DFT results

With HSE06, we obtain for HfMnCu<sub>2</sub>S<sub>4</sub> (Fmm2, no. 42) a volume of 20.8 Å^3/atom.